DFT results

formula; method; interface energy [J m-2]
Hf contact to H-terminated diamond(001); DFT (r2SCAN); 2.17
LaPt5 contact to AlGaAs2(001); DFT (r2SCAN); 0.37
ErAs on 4H-SiC(000-1); DFT (r2SCAN); 2.32
YAu on AlGaAs2(001); DFT (r2SCAN); -0.43
α-FeSi2 contact to 3C-SiC(001); DFT (r2SCAN); 2.18
ErSi contact to Si(110), with Sc segregated at the interface; DFT (r2SCAN); 0.49
Be contact to GaN(0001); DFT (r2SCAN); 0.31
NiSi contact to SiGe(001); DFT (r2SCAN); 1.49
HfSn contact to SiGe(110); DFT (r2SCAN); 0.12
YAs contact to Si(110); DFT (r2SCAN); 1.22
ScNiGa2 contact to CdZnTe2(110); DFT (r2SCAN); 0.52
Au2Ga on diamond(001); DFT (r2SCAN); 3.90
Nb2AlC contact to InGaP2(001); DFT (r2SCAN); 0.01
NiSi2 contact to 4H-SiC(0001); DFT (r2SCAN); 1.61
Ni on GaAs(110); DFT (r2SCAN); 0.87
Gd3Si5 contact to ZnTe(001); DFT (r2SCAN); -0.01